formula; functional; specific GB resistivity γ [fΩ m²]
Ru (11-23) GB structure 2 with O_i at site 2; LDA (SIESTA, on a learned potential's structure, single-ζ); 0.7876
W Σ3(112) grain boundary with Si substituted at the loose site; LDA (CP2K, unrelaxed, basis: double-ζ polarised); 1.285
a Σ3(112) grain boundary in Mo with S for its roomy atom and its tight atom taken out; LDA (SIESTA, on a learned potential's structure, single-ζ); 1.186
(20-21) grain boundary in ruthenium with sulfur replacing the host atom at the compressed site; LDA (CP2K, unrelaxed, basis: double-ζ polarised); 0.7162
a Σ5(310) grain boundary in Mo with O in hole 1 and C in hole 2 and S for its tight atom; r2SCAN (CP2K, on a learned potential's structure); 1.703
Σ11(113) W grain boundary with B segregated to interstitial site 1; r2SCAN (our DFT code, on a learned potential's structure); 1.453
Σ11 CSL boundary in Cu with a (332) boundary plane; LDA (SIESTA, unrelaxed, minimal basis); 0.1074
Cu Σ5(210) GB with O inserted into cavity 1; r2SCAN (CP2K, on a learned potential's structure); 1.240
Σ = 7 (123) boundary in W with O inserted into interstice 1; LDA (SIESTA, on a learned potential's structure, single-ζ); 1.362
Ru (10-13) grain boundary with interstitial C at site 1 and substitutional S at the loose site; r2SCAN (our DFT code, on a learned potential's structure); 0.6753
(11-23) ruthenium grain boundary in its second structural form; LDA (CP2K, unrelaxed, minimal basis); 0.4598
Σ19(116) grain boundary in Cu with S in hole 1 and S in hole 2 and its roomy atom taken out and its tight atom taken out; LDA (SIESTA, on a learned potential's structure, single-ζ); 0.5913
a Σ3(112) grain boundary in W with C in hole 1, in a 2-fold cell; r2SCAN (CP2K, on a learned potential's structure); 1.021
Σ17(410) Mo GB (variant 2) with C_i in voids 1 and 2 plus O_Mo at the site of small atomic volume; r2SCAN (CP2K, on a learned potential's structure); 1.132
Cu Σ19(116) GB with one C atom in interstitial position 1 and another replacing Cu at the open site; LDA (SIESTA, on a learned potential's structure, single-ζ); 0.3848
a Σ5(310) grain boundary in Mo; LDA (CP2K, unrelaxed, basis: double-ζ polarised); 0.659
a Σ9(221) grain boundary in Ir with its roomy atom taken out; r2SCAN (our DFT code, on a learned potential's structure); 0.7167
(10-14) GB in Ru (configuration 2) with one C atom at interstitial site 2 and another replacing Ru at the expanded site; r2SCAN (our DFT code, on a learned potential's structure); 0.782
a (11-23) grain boundary in Ru with F in hole 1 and F in hole 2; LDA (SIESTA, on a learned potential's structure, single-ζ); 0.8914
Σ17(410) boundary in tungsten whose interstice 1 is occupied by fluorine; r2SCAN (CP2K, on a learned potential's structure); 1.336
Σ13(510) grain boundary in W with P at interstitial site 1 and Si at the roomy substitutional site; LDA (CP2K, on a learned potential's structure); 1.407
a Σ3(111) grain boundary in W, second form, with S for its roomy atom; LDA (SIESTA, on a learned potential's structure, single-ζ); 1.447
(10-13) grain boundary in ruthenium with host atoms replaced by sulfur at the open site and oxygen at the compact site; r2SCAN (CP2K, on a learned potential's structure); 0.7594
Ir Σ3(111) grain boundary with S substituted at the loose site (2× supercell); LDA (CP2K, on a learned potential's structure); 0.5974
a Σ11(113) grain boundary in Rh with Cl for its roomy atom; LDA (SIESTA, on a learned potential's structure, single-ζ); 0.7377
Σ5(210) boundary in Rh with co-segregated H (interstitial position 3) and Cl (open substitutional position); LDA (SIESTA, on a learned potential's structure, single-ζ); 0.8497
C-segregated Σ3(112) Mo GB (2-fold cell, interstitial site 1); r2SCAN (our DFT code, on a learned potential's structure); 0.8204
Cu Σ3(111) with B_i at GB site 1; r2SCAN (CP2K, on a learned potential's structure); 0.5359
W Σ3(111) with H_i at GB site 1; r2SCAN (our DFT code, on a learned potential's structure); 1.520
Σ5(310) W GB co-doped with Cl (interstitial position 1) and S (open substitutional position) in a cell 2 times the base size; r2SCAN (our DFT code, on a learned potential's structure); 1.889